First-principles data

Q: What does B2GP-PLYP-D3(BJ)//ωB97X-D3(BJ) give for the gas-phase dissociative ionization e⁻ + GeMe(NH2)2 → Ge(NH2)2⁺ + CH3 + 2 e⁻ (remark: not checked against measurements)?
A: The thermochemical threshold energy at 0 K is 9.64 eV.